PET-OMat-S (machine-learned potential) run on monoclinic ordered HgIn0.5Al0.5Cl2 [No. 8] (remark: doubtful: it relaxed to a cell whose proportions differ from the given one's by over 8%) finished: bulk modulus = 4 GPa
PET-OMAD-S (machine-learned potential) run on tetragonal ScAuHg [No. 123], in the unit cell of ScAuAg finished: bulk modulus = 143 GPa
MACE-MPA-0 (machine-learned potential) run on tetragonal MgAu8 [No. 139] finished: bulk modulus = 122 GPa
DFT-PBEsol run on rhombohedral AmBi [No. 166] finished: bulk modulus = 46 GPa
SevenNet-l3i5 (machine-learned potential) run on trigonal Hg6S2SeTe3 [No. 156] finished: bulk modulus = 36 GPa
SevenNet-0+D3(BJ) (machine-learned potential) run on Cs2LaYO4 [P2/m] finished: bulk modulus = 75 GPa
DFT-r2SCAN run on hexagonal Ba2AgNiSb2 [No. 187] finished: bulk modulus = 49 GPa
rVV10 run on rhombohedral SbBS [No. 166] finished: bulk modulus = 52 GPa